DFT results

compound  system  method  remark  result
a free-standing (101) film of 8 cation layers cut from non-polar orthorhombic (Pbcn) Hf0.5Zr0.5O2  indexed on a 4.9 × 5.7 × 5.2 Å cell, Hf and Zr in alternate planes, with 3 H2O taken up on each face per 41 Å² cell  r2SCAN on r2SCAN+rVV10 geometries  the same calculation in r2SCAN+rVV10 missed its lab check  surface energy (mean of both faces, relative to the crystal and free H2O at 0 K) -0.11 J m-2
isolated slab with 6 metal-atom layers built from bulk non-polar Pbcn HfO2 in the (010) orientation  reference cell for hkl: 4.9 × 5.7 × 5.2 Å, adsorbate loading per face: 2 H2O per 25 Å²  HSE06 on r2SCAN+rVV10 geometries  the same calculation in r2SCAN+rVV10 missed its lab check; it may have no barrier to the lower form; only metastable  surface energy (mean of both faces, relative to the crystal and free H2O at 0 K) -0.03 J m-2; ΔE per adsorbed H2O with respect to the clean film (negative when adsorption is favored) -1.151 eV